First-principles data

Calculations on SrAuP (space group P213) with r²SCAN yield a lattice constant a of 6.618 Å.